A Ca-on-Al substitution complexed with a Sc-on-Al substitution in wurtzite aluminium nitride (charge +1, spin 1, about Cs symmetry, nucleus: N with 4 Al at 1.85 to 1.90 Å, 2.8 Å from the atom with the most spin, mean of 2 alike) was studied in hybrid DFT (HSE06), where its ¹⁴N isotropic hyperfine coupling constant equals 1.68 MHz, its axial part b of the ¹⁴N hyperfine interaction (A∥ = a_iso + 2b) equals 1.65 MHz, its ¹⁴N nuclear quadrupole coupling constant equals 0.15 MHz, its electric field gradient asymmetry parameter equals 0.27, its spin density integrated over the atom's Voronoi cell equals 0.057 electrons and its net s-electron spin within the atom's projector augmented-wave sphere equals 0.002 electrons.